DFT results

| compound | symmetry | case | theory | result |
|---|---|---|---|---|
| Ba$_2$EuNbO$_6$ | #225 | - | r2SCAN | quadrupole coupling size (Nb) 4.25 MHz; highest NQR line (Nb) 0.708 MHz; field gradient Vzz (O) -1.31 ×10²¹ V/m²; field gradient's asymmetry (O) 0.23; quadrupole coupling size (O) 0.812 MHz; highest NQR line (O) 0.241 MHz |
| LaScSb2 | R-3m | - | HSE06 | theoretical band gap with spin-orbit coupling 0.00 eV |
| Tl2Pb3CeSe6 | C2/m | - | r2SCAN+rVV10 | energy above hull 24 meV/atom; cohesive energy 3.79 eV/atom; density 7.68 g/cm³; formation energy with spin-orbit coupling -0.835 eV/atom |
| AgNiS$_4$ | #13 | - | r2SCAN | states at the Fermi level 0.70 per eV per atom |
| Zr$_5$Al$_3$ | #140 | - | r2SCAN | magnetic moment 0.32 μB per atom |
| La$_2$RhAgIn | #11 | - | r2SCAN | unscreened plasma energy of free electrons 2.52 eV; least unscreened plasma energy over polarisations 1.96 eV; lowest plasmon 11.37 eV; sunlight absorbed by an opaque piece 44 %; daylight through a 10 nm film 27 %; width of hyperbolic range 0.00 eV |
| Mg2CoIrP2 | Ibam | - | r2SCAN | quadrupole coupling size (Co) 18.6 MHz; highest NQR line (Co) 3.98 MHz; field gradient Vzz (P) -4.94 ×10²¹ V/m²; field gradient's asymmetry (P) 0.04 |
| Ta3IrAl2C | Fd-3m | - | r2SCAN | interband ε2 (3 eV) 15; interband ε2 (5 eV) 7.9 |
| La$_4$RuCd | #216 | 99Ru Mössbauer spectrum | r2SCAN | isomer shift against Ru metal (Ru) 0.18 mm/s; quadrupole coupling (Ru) 0.50 mm/s; field gradient Vzz (Ru) 6.48 ×10²¹ V/m²; field gradient's asymmetry (Ru) 0.00 |
| inverse Heusler Fe$_2$RhSi | - | - | r2SCAN | nearest neighbours (Fe–Fe) 2.50 Å; nearest neighbours (Fe–Rh) 2.50 Å; nearest neighbours (Fe–Si) 2.50 Å |
| SrY2S4 | Fd-3m | - | r2SCAN+rVV10 | mean Bader basin volume (Sr) 22.0 Å³; mean Bader basin volume (Y) 14.7 Å³; mean Bader basin volume (S) 36.3 Å³ |
| Na$_2$SrThF$_8$ | #119 | - | r2SCAN | distance to the next valence band 0.04 eV |